Computed values

| Formula | Case | Theory | Remark | Smallest bond length d(Cl–Ga) [Å] | Maximum Cl–Ga bond length [Å] | Height relative to the topmost heavy atom of the surface before adsorption [Å] |
|---|---|---|---|---|---|---|
| α-cristobalite SiO2(101) with 4.9 single silanols per nm² | Cl atom (bonded to 2 Ga) of intact adsorbed Ga2Cl6, coverage 0.61 per nm² | r²SCAN+rVV10 | partly dissociated, with a bond stretched by over 18% | 2.27 | 2.37 | 0.8 |